Simulation summary

r²SCAN+rVV10 run on (101)-oriented Co4LaCaGe4 surface (#123), t_film = 14.8 Å (remark: doubtful: it includes the strain energy of another functional's geometry) finished: specific surface energy = 1.8 J/m^2
PET-OMat-S (machine-learned potential) run on (11-20)-oriented LuSF surface (#166), t_film = 7.8 Å finished: specific surface energy = 0.7 J/m^2
SevenNet-l3i5 (machine-learned potential) run on Cu2O3 (Fdd2), (010) surface, 5.9 Å film finished: specific surface energy = 0.9 J/m^2
CHGNet 0.3.0 (machine-learned potential) run on (101)-oriented CuAg9 surface (#123), t_film = 8.5 Å finished: specific surface energy = 0.7 J/m^2
PET-OMAD-S (machine-learned potential) run on (100)-oriented Rh5Nb surface (#65), t_film = 3.8 Å finished: specific surface energy = 2.6 J/m^2
TM run on (110)-oriented LiCsSeO4 surface (#216), t_film = 14.4 Å (remark: doubtful: it includes the strain energy of another functional's geometry) finished: specific surface energy = 0.3 J/m^2
PBEsol run on (110)-oriented SnTi2Ca2O8 surface (#12), t_film = 15.8 Å finished: specific surface energy = 0.9 J/m^2
MACE-MPA-0 (machine-learned potential) run on (0001)-oriented CrMo2 surface (#164), t_film = 5.3 Å finished: specific surface energy = 3.0 J/m^2
MACE-MPA-0 (machine-learned potential) run on CeAgGe (P63mc), (11-20) surface, 9.0 Å film finished: specific surface energy = 1.0 J/m^2
PET-OMat-S (machine-learned potential) run on Cu8Ge (I4/mmm), (100) surface, 15.3 Å film finished: specific surface energy = 1.5 J/m^2
PBEsol run on (001)-oriented PtCuSb surface (#64), t_film = 6.4 Å finished: specific surface energy = 1.4 J/m^2
HISS run on (110)-oriented Au3Ca2Sr surface (#123), t_film = 5.1 Å (remark: doubtful: it includes the strain energy of another functional's geometry) finished: specific surface energy = 0.5 J/m^2
r2SCAN run on (010)-oriented Ag2SiTe3 surface (#44), t_film = 12.9 Å finished: specific surface energy = 0.2 J/m^2
r2SCAN run on Sc3NiAu2 (P-3m1), (10-10) surface, 8.0 Å film finished: specific surface energy = 1.4 J/m^2
rev-vdW-DF2 run on (010)-oriented GaNiY surface (#62), t_film = 8.5 Å (remark: doubtful: it includes the strain energy of another functional's geometry) finished: specific surface energy = 1.6 J/m^2
vdW-DF3-opt1 run on (10-10)-oriented In2La3Ge surface (#164), t_film = 9.3 Å (remark: doubtful: it includes the strain energy of another functional's geometry) finished: specific surface energy = 1.0 J/m^2
HISS run on (001)-oriented GaAuZr surface (#62), t_film = 11.8 Å (remark: doubtful: it includes the strain energy of another functional's geometry) finished: specific surface energy = 2.2 J/m^2
PBEsol run on (110)-oriented IrSc2Mg surface (#123), t_film = 17.6 Å finished: specific surface energy = 1.2 J/m^2
r²SCAN+SOC run on (100)-oriented Ga2InAs2Sb surface (#119), t_film = 6.3 Å (remark: doubtful: it includes the strain energy of another functional's geometry) finished: specific surface energy = 0.6 J/m^2
PBEsol run on (010)-oriented CdLiRbS2 surface (#12), t_film = 4.2 Å finished: specific surface energy = 0.4 J/m^2
vdW-DF-C09 run on (10-11)-oriented Ag4Au surface (#166), t_film = 9.9 Å (remark: doubtful: it includes the strain energy of another functional's geometry) finished: specific surface energy = 1.5 J/m^2
rVV10 run on (100)-oriented NiCaAsN surface (#129), t_film = 5.5 Å (remark: doubtful: it includes the strain energy of another functional's geometry) finished: specific surface energy = 1.2 J/m^2
r2SCAN run on Ta2MoO6 (P42/mnm), (001) surface, 8.5 Å film finished: specific surface energy = 2.4 J/m^2
LDA run on (100)-oriented RhIr2Cr surface (#139), t_film = 3.8 Å (remark: doubtful: it includes the strain energy of another functional's geometry) finished: specific surface energy = 3.6 J/m^2
MS1 run on (010)-oriented InAg2 surface (#62), t_film = 4.2 Å (remark: doubtful: it includes the strain energy of another functional's geometry) finished: specific surface energy = 0.8 J/m^2
r²SCAN+rVV10 run on MgBeCd2Te4 (Cm), (010) surface, 11.0 Å film finished: specific surface energy = 0.4 J/m^2
r²SCAN+SOC run on (0001)-oriented Au2Sb surface (#194), t_film = 12.8 Å finished: specific surface energy = 1.2 J/m^2
PBEsol run on (10-10)-oriented In2V4CN surface (#164), t_film = 12.9 Å finished: specific surface energy = 2.4 J/m^2
HSE06 run on (11-20)-oriented ordered Ba0.5Ca0.5As surface (#187), t_film = 11.8 Å finished: specific surface energy = 0.8 J/m^2
PBEsol run on MnAl3 (P42/mnm), (100) surface, 15.5 Å film finished: specific surface energy = 1.9 J/m^2
PBEsol run on (001)-oriented ordered CoSn0.5Ge0.5 surface (#14), t_film = 8.1 Å finished: specific surface energy = 1.9 J/m^2
PET-OMAD-S (machine-learned potential) run on Ge3Si2C (P3m1), (11-20) surface, 3.7 Å film finished: specific surface energy = 0.8 J/m^2